Computed values

[DFT (r2SCAN)] monoclinic Na2AgSbS3 [P2_1/m]: hole effective mass in the heaviest direction = 3.94 m_0, energy separation between the highest and second-highest valence bands at the VBM k-point = 0.18 eV, closest approach in energy of the next band to the lowest conduction band in the vicinity of the CBM = 0.00 eV, minimum splitting between the top two valence bands near the VBM = 0.00 eV, magnitude of the exchange splitting of the conduction band edge = 0.00 eV, depth of the highest opposite-spin valence state below the valence band maximum = 0.00 eV
[DFT (r2SCAN)] rhombohedral ErSc3O6 [R3]: enthalpy of formation = -3.8 eV per atom
[r²SCAN+rVV10] orthorhombic PtBr2F [Immm]: total magnetic moment per atom = 0.0 Bohr magnetons per atom
[DFT (r2SCAN)] BaTiSi2O7 [P4bm]: enthalpy of formation = -3.2 eV per atom
[DFT-PBE] rhombohedral GaSnAsS [R3m]: total magnetic moment per atom = 0.0 Bohr magnetons per atom
[DFT (r2SCAN)] trigonal LiPdAgH3 [P3m1]: enthalpy of formation = -0.1 eV per atom
[DFT (r2SCAN)] tetragonal Li2Sr3SnSb4 [I-42d]: enthalpy of formation = -0.8 eV per atom
[phonons alone in r²SCAN, at 300 K] tetragonal MgHf [P4/nmm]: mean free path of conduction electrons at 300 K with the r2SCAN meta-GGA = 16.4 nm
[DFT (r2SCAN)] monoclinic Ti4NbC4N [C2/m]: computed VBM–CBM gap = 0.0 eV
[HSE06, on the structure from r²SCAN, of the electrons alone, at long wavelengths] otavite (cadmium(II) carbonate) [R-3c]: HSE06 refractive index = 1.728, HSE06 birefringence = 0.203; vs measured: refractive index = 1.612 (otavite, calcite type, at 589 nm, along c)
[linear response in r²SCAN] orthorhombic Na2PdH3 [Immm]: EPC constant λ calculated with r2SCAN = 0.48
[an independent-particle absorption spectrum (r²SCAN, shifted to HSE06's gap)] SnWO4 [I41/a]: birefringence Δn at 589 nm = 0.178, real part of the complex refractive index at 589 nm = 2.47, computed absorption onset offset E_onset − E_g = 0.17 eV
[DFT (r2SCAN)] chalcopyrite copper thiogallate [I-42d], temperature: 300: Γ_4ph/Γ_total of heat-carrying phonons at 300 K (r2SCAN, BTE) = 13 %, r2SCAN BTE mean free path Λ_50 at 50% thermal conductivity accumulation at 300 K = 218.9 nm
[rev-vdW-DF2] In2ZrCl6 [Fm-3m]: enthalpy of formation = -1.6 eV per atom
[DFT (r2SCAN)] tetragonal CaAg2Si2 [I4/mmm]: calculated density = 5.44 g/cm³, E_hull (compound itself excluded from the hull) = 10 meV/atom, cohesive energy (E_coh) = 3.73 eV per atom, total DOS at the Fermi energy = 0.26 per eV per atom
[DFT (r2SCAN)] tetragonal TbAg2Si2 [I4/mmm]: calculated density = 7.79 g/cm³, E_hull (compound itself excluded from the hull) = -12 meV/atom, total DOS at the Fermi energy = 0.19 per eV per atom